{"formula": "C18S2F10", "sg": "P-1, No. 2", "case": "start: HSE06", "xc": "G₀W₀@HSE06", "min. Eg^dir (G0W0+SOC, HSE06 start) [eV]": 4.28, "G0W0+SOC offset of the lowest direct gap above the band gap (HSE06 starting point) [eV]": 0.00}